Calculated properties

## 4H-SiC (space group P63mc), Co on Si's site, 4H polytype, hexagonal (h) Si site, charge +1, no free-carrier scattering, 1e20 defects/cm³
r2SCAN + T-matrix and Boltzmann transport results
remark: this method missed its lab check on dopants that give free carriers; the defect's scattering is probably a little low
average phonon-defect relaxation rate 1/τ at 2 THz, force-constant change only: 0.054 ns⁻¹
average phonon-defect relaxation rate 1/τ at 3 THz, force-constant change only: 0.27 ns⁻¹
average phonon-defect relaxation rate 1/τ at 4 THz, force-constant change only: 0.83 ns⁻¹
average phonon-defect relaxation rate 1/τ at 6 THz, force-constant change only: 4.2 ns⁻¹
average phonon-defect relaxation rate 1/τ at 8 THz, force-constant change only: 25 ns⁻¹
average phonon-defect relaxation rate 1/τ at 12 THz, force-constant change only: 51 ns⁻¹

## GaAs, Sc-for-Ga substitution, neutral, 1e20 defects/cm³
r2SCAN + T-matrix and Boltzmann transport results
remark: this method missed its lab check
average phonon-defect relaxation rate 1/τ at 0.5 THz, force-constant change only: 0.075 ns⁻¹
average phonon-defect relaxation rate 1/τ at 1 THz, force-constant change only: 1.7 ns⁻¹
average phonon-defect relaxation rate 1/τ at 1.5 THz, force-constant change only: 20 ns⁻¹
average phonon-defect relaxation rate 1/τ at 2 THz, force-constant change only: 100 ns⁻¹
average phonon-defect relaxation rate 1/τ at 3 THz, force-constant change only: 37 ns⁻¹
average phonon-defect relaxation rate 1/τ at 4 THz, force-constant change only: 2.7 ns⁻¹

## diamond cubic Si (space group Fd-3m), Ir on Si's site, neutral, 1 unpaired electron, 1e20 defects/cm³
r2SCAN + T-matrix and Boltzmann transport results
remark: this method missed its lab check; leaves out scattering by the defect's spin or reorientation; rough, as its electronic state depends on the k-points
average phonon-defect relaxation rate 1/τ at 1 THz, force-constant change only: 0.99 ns⁻¹
average phonon-defect relaxation rate 1/τ at 1.5 THz, force-constant change only: 7.4 ns⁻¹
average phonon-defect relaxation rate 1/τ at 2 THz, force-constant change only: 51 ns⁻¹
average phonon-defect relaxation rate 1/τ at 3 THz, force-constant change only: 210 ns⁻¹
average phonon-defect relaxation rate 1/τ at 4 THz, force-constant change only: 87 ns⁻¹
average phonon-defect relaxation rate 1/τ at 6 THz, force-constant change only: 82 ns⁻¹

## cubic diamond (C), substitutional Nb impurity, charge -1, 2 unpaired electrons, no free-carrier scattering, 1e20 defects/cm³
PBEsol (partly with r2SCAN force constants) + T-matrix and Boltzmann transport results
remark: the same calculation in r2SCAN missed its lab check on dopants that give free carriers; leaves out scattering by the defect's spin or reorientation; from a small supercell, whose images affect the defect strongly
average phonon-defect relaxation rate 1/τ at 4 THz, force-constant change only: 1.1 ns⁻¹
average phonon-defect relaxation rate 1/τ at 6 THz, force-constant change only: 7.4 ns⁻¹
average phonon-defect relaxation rate 1/τ at 8 THz, force-constant change only: 59 ns⁻¹
average phonon-defect relaxation rate 1/τ at 12 THz, force-constant change only: 140 ns⁻¹
average phonon-defect relaxation rate 1/τ at 16 THz, force-constant change only: 170 ns⁻¹
average phonon-defect relaxation rate 1/τ at 24 THz, force-constant change only: 120 ns⁻¹